{"formula": "Ba5YC6", "sg": "No. 12", "xc": "PBEsol", "lattice parameter a [Å]": 6.790, "cell length b [Å]": 12.08, "c [Å]": 6.992, "mass per unit volume [g/cc]": 5.243, "mean nearest-neighbour (NN) spacing [Å]": 2.582, "interaxial angle β in the conventional cell [deg]": 110.6}
{"formula": "Sr2Pb4O4BrCl3", "sg": "No. 1", "case": "biaxially strained by -3% in the (001) plane", "xc": "r2SCAN+rVV10", "lattice parameter a [Å]": 6.738, "cell length b [Å]": 6.804, "c [Å]": 7.933, "mass per unit volume [g/cc]": 6.384, "mean nearest-neighbour (NN) spacing [Å]": 2.461, "shortest Cl nearest-neighbour distance [Å]": 2.841}
{"formula": "Sr3In2O6", "sg": "I4/mmm", "xc": "HSE06", "lattice parameter a [Å]": 4.118, "c [Å]": 20.46, "mass per unit volume [g/cc]": 5.634, "mean nearest-neighbour (NN) spacing [Å]": 2.182}
{"formula": "Sc5FeAg4", "sg": "No. 123", "xc": "PBEsol", "lattice parameter a [Å]": 3.231, "c [Å]": 17.50, "mass per unit volume [g/cc]": 6.472, "mean nearest-neighbour (NN) spacing [Å]": 2.851}
{"formula": "NaGaCl3Br", "sg": "No. 8", "case": "under uniaxial strain of -2.4% in the [010] direction", "xc": "r²SCAN", "lattice parameter a [Å]": 9.784, "cell length b [Å]": 9.865, "c [Å]": 7.286, "mass per unit volume [g/cc]": 2.635, "mean nearest-neighbour (NN) spacing [Å]": 2.321, "shortest Br nearest-neighbour distance [Å]": 2.329}
{"formula": "WAlO4", "sg": "P21/c", "xc": "r²SCAN", "lattice parameter a [Å]": 5.390, "cell length b [Å]": 4.528, "c [Å]": 5.485, "mass per unit volume [g/cc]": 7.497, "mean nearest-neighbour (NN) spacing [Å]": 1.911, "measured": "WAlO4 (C2/m): density = 7.69 g/cm³ (single crystal)"}
{"formula": "W2SSeTe2", "sg": "No. 156", "xc": "r2SCAN+rVV10", "lattice parameter a [Å]": 3.379, "c [Å]": 13.57, "mass per unit volume [g/cc]": 9.082, "mean nearest-neighbour (NN) spacing [Å]": 2.594}
{"formula": "VNbO4", "sg": "No. 35", "case": "parallel spin configuration", "xc": "PBEsol", "lattice parameter a [Å]": 6.568, "cell length b [Å]": 6.658, "c [Å]": 2.957, "mass per unit volume [g/cc]": 5.339, "mean nearest-neighbour (NN) spacing [Å]": 1.954}